DFT results

* BiPdIrO6 in P4_2nm: r2SCAN magnetic polarization J 0.14 T, spin polarisation at the Fermi level -10 %
* Ca2La4Sb3N2 in I4/mmm: r2SCAN+rVV10 hyperbolic bandwidth 0.37 eV, mean interband ε″ (800–2500 nm) 2.8
* BaYAlSe4 in P2_1/m: r2SCAN+rVV10 E_f -1.9 eV per atom
* La2GeTe in Pmmn: r2SCAN+rVV10 optical absorption per unit volume of a small spherical particle in water between 400 and 700 nm 14 μm²/μm³, optical absorption per unit volume of a small spherical particle in water between 700 and 1350 nm 6.1 μm²/μm³